With PBEsol, we obtain for monoclinic GaAlO3 in C2/m, #12 (-3% biaxial strain parallel to (001), zero out-of-plane strain) a conduction-band effective mass of 0.33 m₀.
With PBE, we obtain for Mg3Cd2O5 in Immm, #71 a conduction-band effective mass of 0.26 m₀.
With GLLB-SC, we obtain for Ge2SbAsSe5 in P3m1, #156 a conduction-band effective mass of 0.41 m₀.
Calculations on Li4SiGeO6 in Cm, #8 (uniaxial strain ε = +2.4% along [001]) with vdW-DF2 yield a conduction-band effective mass of 0.64 m₀.
With WC, we obtain for TiSiC2 in R3m, #160 (remark: doubtful) a conduction-band effective mass of 0.76 m₀.
With rSCAN, we obtain for a freestanding sheet of ZrSn3S8 a conduction-band effective mass of 0.37 m₀.
Calculations on HfSnS4 in P-3m1, #164 with rev-vdW-DF2 yield a conduction-band effective mass of 0.45 m₀.
With PBEsol, we obtain for Pb2ZrTiO6 in Pmm2 (remark: doubtful) a conduction-band effective mass of 1.03 m₀.
With PBE, we obtain for zircon-type scandium phosphate (uniaxial strain ε = -0.75% along [110]) (remark: doubtful) a conduction-band effective mass of 2.46 m₀.
Calculations on Ba2S3 in I41md, #109 (uniaxial strain ε = +1.5% along [001]) with GLLB-SC (remark: doubtful) yield a conduction-band effective mass of 0.69 m₀.
Calculations on GaNbC2 in P63mc, #186 (+3% biaxial strain parallel to (11-20), zero out-of-plane strain) with LAK yield a conduction-band effective mass of 0.32 m₀.
With r2SCAN, we obtain for LiCr3O8 in Pnnm, #58 (remark: not the ground state; doubtful) a conduction-band effective mass of 2.28 m₀.
With PBE, we obtain for GeSn2N4 in P21/m, #11 a conduction-band effective mass of 0.11 m₀.
With mBJ, we obtain for Mg2Zn4SSe5 in P3m1, #156 a conduction-band effective mass of 0.24 m₀.
With LDA, we obtain for W2Mo2S7Se in P3m1, #156 (remark: doubtful) a conduction-band effective mass of 0.61 m₀.
With PBE, we obtain for Ta2O5 in Pmm2 (-1% biaxial strain in the (001) plane) a conduction-band effective mass of 0.58 m₀.
With PBE, we obtain for ZrSiO4 in Imm2 (+1.2% shear strain between [100] and [001]) a conduction-band effective mass of 0.68 m₀.
With PBE, we obtain for CdZnTe2 in P-4m2, #115 a conduction-band effective mass of 0.06 m₀.
Calculations on BaCaTi2O6 in P4/mmm, #123 (uniaxial strain ε = +0.5% along [110]) with r2SCAN yield a conduction-band effective mass of 0.62 m₀.
Calculations on cubic barium zirconate in Pm-3m, #221 (6 GPa) with PBEsol yield a conduction-band effective mass of 0.44 m₀.
With PBEsol, we obtain for GeSi2N4 in Pm, #6 (10 GPa) a conduction-band effective mass of 0.46 m₀.
Calculations on HfZrSnO6 in P3m1, #156 (15 GPa) with r2SCAN+rVV10 yield a conduction-band effective mass of 0.80 m₀.
With r2SCAN, we obtain for PbBi2HfO6 in R32 (at 6 GPa) a conduction-band effective mass of 2.23 m₀.
Calculations on a freestanding sheet of InSbSeTe2 (under an in-plane biaxial strain of +3%) with PW91 yield a conduction-band effective mass of 0.33 m₀.
Calculations on W3MoS4Se4 in Pm, #6 (under uniaxial strain of +1.5% in the [010] direction, other dimensions fixed) with r2SCAN+rVV10 (remark: doubtful) yield a conduction-band effective mass of 0.66 m₀.
With PBE, we obtain for GeSiO4 in C2, #5 (uniaxial strain ε = +2.4% along [100]) a conduction-band effective mass of 0.65 m₀.
Calculations on HfSSe in C2/m, #12 (+1.2% shear, axes [010] and [100]) with optB86b-vdW (remark: doubtful) yield a conduction-band effective mass of 0.42 m₀.
With RPBE, we obtain for a freestanding sheet of Bi2BrICl4 (under an in-plane biaxial strain of +1%) a conduction-band effective mass of 0.77 m₀.
Calculations on a freestanding sheet of germanium monosulfide (under an in-plane biaxial strain of -2.4%) with PBE yield a conduction-band effective mass of 0.27 m₀.
With GLLB-SC, we obtain for ZnSnH6 in Imma a conduction-band effective mass of 0.29 m₀.
Calculations on In2GaAlS6 in P-6m2, #187 with rSCAN yield a conduction-band effective mass of 0.15 m₀.
With PBEsol, we obtain for Mg2TiSiO6 in R3, #146 (uniaxial strain ε = -1.2% along [0001]) a conduction-band effective mass of 2.12 m₀.